Simulation summary

| formula | symmetry | case | theory | remark | surface energy per unit area [J/m²] |
|---|---|---|---|---|---|
| Ba₂IrO₄ (100) | I4/mmm | 6.0 Å film | HSE03 | doubtful: it includes the strain energy of another functional's geometry | 1.07 |
| Ag4Al5 | P-1 | (001) surface, 13.5 Å film | HSE | doubtful: it includes the strain energy of another functional's geometry | 0.68 |
| NiAgAl₂ (110) | P4/mmm | 12.3 Å film | r²SCAN | - | 1.30 |
| HfTiCu (110) | I4mm | 8.6 Å film | GGA-PBEsol | - | 2.15 |
| YSc₂Sb₃ (100) | I4/mmm | 6.3 Å film | r²SCAN+SOC | doubtful: it includes the strain energy of another functional's geometry | 1.17 |
| BaAgInP₂ (001) | C2/m | 9.1 Å film | HSE12 | doubtful: it includes the strain energy of another functional's geometry | 0.34 |
| rhombohedral trinickel diselenide (101̄0) | - | 10.3 Å film | GGA-PBEsol | - | 1.05 |
| AuCuSn2 | R-3 | (11-20) surface, 7.3 Å film | r²SCAN | - | 0.75 |
| VIr₃ (101̄0) | P6₃/mmc | 9.4 Å film | HSE12s | doubtful: it includes the strain energy of another functional's geometry | 3.28 |
| Ti₂TaFe (110) | P4/mmm | 6.3 Å film | GGA-PBEsol | - | 2.40 |
| TiCuGeSi (100) | P4/nmm | 10.8 Å film | GGA-PBEsol | - | 2.07 |
| Sc2SbTe | P63/mmc | (11-20) surface, 4.1 Å film | HSE12s | doubtful: it includes the strain energy of another functional's geometry | 0.62 |
| Hf₄ZnGa (101) | P4/mcc | 4.0 Å film | PET-OMat-S (machine-learned potential) | - | 1.65 |
| BaPdIn (010) | C2/m | 7.1 Å film | LDA | doubtful: it includes the strain energy of another functional's geometry | 0.97 |
| Ti₂Al (001) | Pnma | 12.6 Å film | HSEsol | doubtful: it includes the strain energy of another functional's geometry | 2.20 |
| SrGa₅ (112̄0) | P6/mmm | 9.1 Å film | GGA-PBEsol | - | 0.73 |
| alpha-RhBi₂ (001) | - | 12.3 Å film | mBEEF | doubtful: it includes the strain energy of another functional's geometry | 0.72 |
| Sc₄Ir₂Si (101̄1) | R3̄m | 15.4 Å film | GGA-PBEsol | - | 1.74 |
| SrMg₂AuGa (100) | I4mm | 8.9 Å film | r²SCAN+SOC | - | 0.90 |
| CuBiO3 | P21/c | (001) surface, 4.2 Å film | r²SCAN+D3(BJ)-ATM | - | 0.49 |
| LaRhNiGa₂ (100) | P4/nmm | 8.5 Å film | MACE-MPA-0 (machine-learned potential) | - | 1.12 |
| Y₅SnS₄ (001) | I4/m | 11.2 Å film | r²SCAN | - | 0.56 |
| Ba2PdSn6 | P-3m1 | (10-10) surface, 17.8 Å film | HSE | doubtful: it includes the strain energy of another functional's geometry | 0.35 |
| CaZn₂GaAl (100) | I4̄m2 | 4.1 Å film | HSE | doubtful: it includes the strain energy of another functional's geometry | 0.99 |